Computed values

With a learned potential, at 300 K with vibrations, on a structure that the potential relaxed and DFT didn't, we obtain for NaPdSn (Pnma) a V(300 K) from an ML potential including phonons of 21.44 Å3/atom.
Calculations on MoNi2B (Cmcm) with a learned potential, at 300 K with vibrations, on a structure that the potential relaxed and DFT didn't yield a V(300 K) from an ML potential including phonons of 10.39 Å3/atom.
With a learned potential, at 300 K with vibrations, on a structure that the potential relaxed and DFT didn't, we obtain for LuIrBC (P4/nmm) a V(300 K) from an ML potential including phonons of 12.95 Å3/atom.
Calculations on Zr5BSb3 (P63/mcm) with a learned potential, at 300 K with vibrations, on a structure that the potential relaxed and DFT didn't yield a V(300 K) from an ML potential including phonons of 19.73 Å3/atom.
Calculations on Ir5Zn2SiB2 (P4/mbm) with a learned potential, at 300 K with vibrations, on a structure that the potential relaxed and DFT didn't yield a V(300 K) from an ML potential including phonons of 12.37 Å3/atom.
With a learned potential, at 300 K with vibrations, on a structure that the potential relaxed and DFT didn't, we obtain for Ti5Ga3H (P63/mcm) a V(300 K) from an ML potential including phonons of 14.84 Å3/atom.
With a learned potential, at 300 K with vibrations, on a structure that the potential relaxed and DFT didn't, we obtain for Hf3Ir2Si3 (Cmcm) a V(300 K) from an ML potential including phonons of 16.22 Å3/atom.
Calculations on Au2Al (Pnma) with a learned potential, at 300 K with vibrations, on a structure that the potential relaxed and DFT didn't yield a V(300 K) from an ML potential including phonons of 16.15 Å3/atom.